Formula & System & Functional & Remark & Result \\
\hline
amorphous In-Ga-Zn oxide (In:Ga:Zn = 4:2:3) & Ga atom (bonded to 5 O at 1.84 to 2.08 Å), defect-free, quenched sample 1 & DFT-r2SCAN & such values missed their lab check; a learned potential made the glass; the sign means little, as η is near 1 & C_Q (e²qQ/h) of ⁷¹Ga -18.8 MHz; η (EFG) 0.98 \\
amorphous In-Ga-Zn oxide (In:Ga:Zn = 1:3:2) & Ga atom (bonded to 4 O; 3.67 Å from the defect) at an O vacancy (charge +2; the missing O was bonded to 3 Ga; nearest metals Ga at 2.3 Å, Ga at 2.6 Å, Ga at 2.8 Å, Ga at 2.8 Å and Zn at 2.9 Å) & HSE06 on r²SCAN geometries & such values missed their lab check; a learned potential made the glass; the sign means little, as η is near 1 & C_Q (e²qQ/h) of ⁷¹Ga 18.4 MHz \\
In-Ga-Zn oxide (amorphous, 1:4:1 metal atomic ratio) & Ga atom (with a share of the trapped electrons; neighbours O at 1.94, 2.01, 2.06 and 2.10 Å; nearest metal Ga at 2.44 Å; 1.48 Å from the defect) at an O vacancy holding one H (charge -1; as H on metal; the missing O was bonded to 3 Ga; nearest metals Ga at 1.5 Å, Ga at 1.6 Å, Ga at 2.1 Å, Ga at 2.7 Å and Ga at 3.4 Å) & LAK on r²SCAN geometries & such values missed their lab check; a learned potential made the glass; metals trap two of the electrons, and in HSE06 such forms are almost never as stable as charge +1 & C_Q (e²qQ/h) of ⁷¹Ga -17.0 MHz; η (EFG) 0.06 \\
amorphous InGaZnO4 of low density (4.75 g/cm³) & Ga atom (bonded to 4 O at 1.83 to 1.89 Å), defect-free, quenched sample 6 & r²SCAN with semicore states & such values missed their lab check; a learned potential made the glass & C_Q (e²qQ/h) of ⁷¹Ga -19.4 MHz \\
In-Ga-Zn oxide (amorphous, 1:2:1 metal atomic ratio) & Ga atom (bonded to 5 O; 2.71 Å from the defect) at an O vacancy holding one H (charge +1; as H on metal; the missing O was bonded to 1 Ga and 3 Zn; nearest metals Zn at 1.7 Å, Zn at 1.9 Å, Zn at 2.1 Å, Ga at 2.7 Å and In at 3.5 Å) & DFT-r2SCAN & such values missed their lab check; a learned potential made the glass; the sign means little, as η is near 1 & C_Q (e²qQ/h) of ⁷¹Ga -24.6 MHz; η (EFG) 0.97 \\
In-Ga-Zn oxide (amorphous, 1:3:6 metal atomic ratio) & Ga atom (bonded to 5 O; to 4 O without the defect; 2.36 Å from the defect) at an O vacancy holding two H (charge +2; as one H on metal and a hydroxyl; the missing O was bonded to 1 In, 1 Ga and 1 Zn; nearest metals Ga at 2.1 Å, Zn at 2.5 Å, In at 2.7 Å, Zn at 3.3 Å and Ga at 3.5 Å) & LAK on r²SCAN geometries & such values missed their lab check; a learned potential made the glass & C_Q (e²qQ/h) of ⁷¹Ga 26.7 MHz \\
In-Ga-Zn oxide (amorphous, 3:1:1 metal atomic ratio) & Ga atom (bonded to 5 O; 3.45 Å from the defect) at interstitial H (charge -1; as H on metal; nearest metals In at 2.0 Å, In at 2.0 Å, In at 2.8 Å, In at 2.9 Å and In at 3.0 Å) & LAK on r²SCAN geometries & such values missed their lab check; a learned potential made the glass; usually not the lowest form at this charge; includes a lasting rearrangement of the glass & C_Q (e²qQ/h) of ⁷¹Ga 6.4 MHz \\
In-Ga-Zn oxide (amorphous, 2:2:1 metal atomic ratio) & Ga atom (bonded to 4 O; 3.07 Å from the defect) at interstitial H (charge -1; as H on metal; nearest metals In at 1.9 Å, In at 2.0 Å, Ga at 2.6 Å, Ga at 3.1 Å and In at 3.1 Å) & DFT-r2SCAN & such values missed their lab check; a learned potential made the glass; usually not the lowest form at this charge & C_Q (e²qQ/h) of ⁷¹Ga 10.3 MHz; η (EFG) 0.20 \\
amorphous In-Ga oxide (In:Ga = 2:1) & Ga atom (bonded to 4 O; 2.44 Å from the defect) at interstitial H (charge -1; as a hydroxyl; nearest metals Ga at 2.4 Å, In at 2.4 Å, Ga at 2.4 Å, In at 2.7 Å and Ga at 2.7 Å) & LAK on r²SCAN geometries & such values missed their lab check; a learned potential made the glass; the structure isn't a minimum in HSE06; metals trap two of the electrons, and in HSE06 such forms are almost never as stable as charge +1 & C_Q (e²qQ/h) of ⁷¹Ga 29.4 MHz \\
amorphous ternary oxide containing gallium and zinc in a mole ratio of 1 to 5 & Ga atom (bonded to 4 O at 1.80 to 1.87 Å) (the lower in coupling of 2 such), defect-free, melt-quenched sample 1 & DFT-r2SCAN & such values missed their lab check; a learned potential made the glass & C_Q (e²qQ/h) of ⁷¹Ga 11.6 MHz; η (EFG) 0.71 \\
In-Ga-Zn oxide (amorphous, 2:3:1 metal atomic ratio) & Ga atom (bonded to 4 O at 1.77 to 1.86 Å), defect-free, melt-quenched sample 2 & HSE06 on r²SCAN geometries & such values missed their lab check; a learned potential made the glass; the sign means little, as η is near 1 & C_Q (e²qQ/h) of ⁷¹Ga 14.7 MHz \\
amorphous ternary oxide containing gallium and zinc in a mole ratio of 5 to 1 & Ga atom (bonded to 5 O; 3.43 Å from the defect) at an O vacancy holding one H (charge +1; as H on metal; the missing O was bonded to 3 Ga; nearest metals Ga at 1.8 Å, Ga at 2.0 Å, Ga at 2.0 Å, Zn at 3.2 Å and Ga at 3.4 Å) & HSE06 on r²SCAN geometries & such values missed their lab check; a learned potential made the glass; includes a lasting rearrangement of the glass; the sign means little, as η is near 1 & C_Q (e²qQ/h) of ⁷¹Ga -21.5 MHz \\
a-Ga₂O₃ & Ga atom (bonded to 5 O; 3.36 Å from the defect) at interstitial H (charge -1; as H on metal; nearest metals Ga at 1.5 Å, Ga at 2.7 Å, Ga at 2.9 Å, Ga at 3.1 Å and Ga at 3.4 Å) & LAK on r²SCAN geometries & such values missed their lab check; a learned potential made the glass; usually not the lowest form at this charge & C_Q (e²qQ/h) of ⁷¹Ga -10.9 MHz \\
amorphous ternary oxide containing indium and gallium in a mole ratio of 1 to 5 & Ga atom (bonded to 4 O at 1.81 to 1.89 Å) (the lower in coupling of 2 such), defect-free, melt-quenched sample 2 & r²SCAN with semicore states & such values missed their lab check; a learned potential made the glass & C_Q (e²qQ/h) of ⁷¹Ga -16.9 MHz \\
In-Ga-Zn oxide (amorphous, 1:1:2 metal atomic ratio) & Ga atom (bonded to 4 O at 1.83 to 1.89 Å), defect-free, melt-quenched sample 2 & LAK on r²SCAN geometries & such values missed their lab check; a learned potential made the glass & C_Q (e²qQ/h) of ⁷¹Ga 10.2 MHz \\
amorphous ternary oxide containing gallium and zinc in a mole ratio of 2 to 1 & Ga atom (bonded to 4 O at 1.83 to 1.87 Å), defect-free, melt-quenched sample 2 & HSE06 on r²SCAN geometries & such values missed their lab check; a learned potential made the glass & C_Q (e²qQ/h) of ⁷¹Ga 16.6 MHz \\
amorphous ternary oxide containing indium and gallium in a mole ratio of 3 to 1 & Ga atom (with a share of the trapped electrons; neighbours O at 1.82, 1.88 and 2.00 Å; H at 1.55 Å; nearest metal Ga at 2.76 Å; 1.55 Å from the defect) at an O vacancy holding one H (charge -1; as H on metal; the missing O was bonded to 1 In and 2 Ga; nearest metals Ga at 1.7 Å, Ga at 1.9 Å, In at 2.0 Å, In at 3.2 Å and Ga at 3.2 Å) & LAK on r²SCAN geometries & such values missed their lab check; a learned potential made the glass; it may ionize in a larger cell; metals trap two of the electrons, and in HSE06 such forms are almost never as stable as charge +1 & C_Q (e²qQ/h) of ⁷¹Ga -32.4 MHz; η (EFG) 0.71 \\
amorphous Ga-Zn oxide (Ga:Zn = 1:2) & Ga atom (bonded to 4 O; 3.54 Å from the defect) at an O vacancy (charge 0; the missing O was bonded to 2 Ga and 2 Zn; nearest metals Ga at 1.6 Å, Ga at 1.7 Å, Zn at 2.6 Å, Zn at 2.8 Å and Zn at 3.3 Å) & LAK on r²SCAN geometries & such values missed their lab check; a learned potential made the glass; includes a lasting rearrangement of the glass & C_Q (e²qQ/h) of ⁷¹Ga -23.6 MHz \\
amorphous ternary oxide containing indium and gallium in a mole ratio of 1 to 1 & Ga atom (bonded to 4 O; 2.82 Å from the defect) at interstitial H (charge -1; as a hydroxyl; nearest metals Ga at 2.4 Å, In at 2.6 Å, In at 2.7 Å, Ga at 2.8 Å and Ga at 2.9 Å) & HSE06 on r²SCAN geometries & such values missed their lab check; a learned potential made the glass; the structure isn't a minimum in HSE06; metals trap two of the electrons, and in HSE06 such forms are almost never as stable as charge +1; includes a lasting rearrangement of the glass & C_Q (e²qQ/h) of ⁷¹Ga 12.6 MHz \\